DFT results

compound; symmetry; method; hyperbolic spectral bandwidth Δ(ħω) [eV]; average imaginary part of the interband relative permittivity (800–2500 nm)
AgGa; No. 59; r²SCAN; 0.00; 58
Sr₂Rh₄InSn₃; No. 115; r²SCAN; 0.00; 40
Ti₄CON₂; No. 10; r²SCAN; 0.00; 29
CrNiRh₂; No. 47; r²SCAN; 0.00; 74
Y₃SiTe₂; No. 71; r2SCAN+rVV10; 0.00; 2.3
Pt₂Te₃; No. 166; r2SCAN+rVV10; 0.00; 52
Pd₃Pt₂Bi₂; No. 12; r²SCAN; 0.00; 46
Zr₂TiNbO; No. 123; r²SCAN; 0.00; 41
Sc₅Ga₄Al; No. 123; r²SCAN; 0.00; 27
Ba3Zn2Ga2; C2/m; r²SCAN; 0.00; 29
Ti4Ta4Mo3; C2/m; r²SCAN; 0.00; 56
Ag₄Zn₅Al₂; No. 10; r²SCAN; 0.00; 43
ZnAl; No. 166; r²SCAN; 0.00; 32
La3Al9Ge2; Immm; r²SCAN; 0.00; 62
AuZn3Ga; P21; r²SCAN; 0.00; 64
Ba₂Ga₃Sn; No. 25; r²SCAN; 0.00; 14